{"compound": "cyclo[CH(O)CHCHCHCH]_ads → Cp_ads + O_ads on the (111) facet of Mo", "method": "rev-vdW-DF2", "length of the breaking O-C bond in the transition state [Å]": 1.74, "abs(ν_imag) at the TS, rigid slab [cm-1]": 372, "net Bader charge on the adsorbate in the activated complex [e]": -1.64, "ZPE correction to the forward barrier [eV]": -0.05}
{"compound": "CF2O* → CF2* + O* on Ru(0001)", "method": "rev-vdW-DF2", "length of the breaking O-C bond in the transition state [Å]": 2.00, "abs(ν_imag) at the TS, rigid slab [cm-1]": 419, "net Bader charge on the adsorbate in the activated complex [e]": -0.89, "ZPE correction to the forward barrier [eV]": -0.05}
{"compound": "CO2(ads) → CO(ads) + O(ads) on Rh(111) at an O precoverage of 6.0 nm⁻²", "system": "simulation cell of 1.01 nm² in the surface plane", "method": "rev-vdW-DF2", "remark": "the barrier may be too high, as the path starts above the reactants' lowest state", "length of the breaking O-C bond in the transition state [Å]": 1.85, "abs(ν_imag) at the TS, rigid slab [cm-1]": 361, "net Bader charge on the adsorbate in the activated complex [e]": -0.63, "ZPE correction to the forward barrier [eV]": -0.06}
{"compound": "the reaction HCOOH* → CHOH* + O* on Ir(111) precovered with 11.6 F per nm²", "system": "1.03 nm² cell", "method": "rev-vdW-DF2", "length of the breaking O-C bond in the transition state [Å]": 1.91, "abs(ν_imag) at the TS, rigid slab [cm-1]": 351, "net Bader charge on the adsorbate in the activated complex [e]": -0.29, "ZPE correction to the forward barrier [eV]": -0.06}
{"compound": "the reaction CFO* → CF* + O* on W(110)", "method": "rev-vdW-DF2", "length of the breaking O-C bond in the transition state [Å]": 1.74, "abs(ν_imag) at the TS, rigid slab [cm-1]": 419, "net Bader charge on the adsorbate in the activated complex [e]": -1.45, "ZPE correction to the forward barrier [eV]": -0.05}
{"compound": "HCOOH* → CHOH* + O* on Co(0001)", "method": "rev-vdW-DF2", "remark": "the barrier may be far too high, as the path may not begin at the reactant's lowest pose", "length of the breaking O-C bond in the transition state [Å]": 1.92, "abs(ν_imag) at the TS, rigid slab [cm-1]": 232, "net Bader charge on the adsorbate in the activated complex [e]": -0.73, "ZPE correction to the forward barrier [eV]": -0.04}
{"compound": "the reaction HCOOH* → CHOH* + O* on Ni(111)", "method": "rev-vdW-DF2", "length of the breaking O-C bond in the transition state [Å]": 1.97, "abs(ν_imag) at the TS, rigid slab [cm-1]": 209, "net Bader charge on the adsorbate in the activated complex [e]": -0.64, "ZPE correction to the forward barrier [eV]": -0.04}
{"compound": "elementary step CO2* + * → CO* + O* on Al3Ti(110) with Al termination", "method": "rev-vdW-DF2", "length of the breaking O-C bond in the transition state [Å]": 1.66, "abs(ν_imag) at the TS, rigid slab [cm-1]": 241, "net Bader charge on the adsorbate in the activated complex [e]": -2.08, "ZPE correction to the forward barrier [eV]": -0.05}